| compound | space group | theory | ε(0) |
|---|---|---|---|
| ScSbO<sub>4</sub> | P2<sub>1</sub>/c | DFT-PBEsol | 16.7 |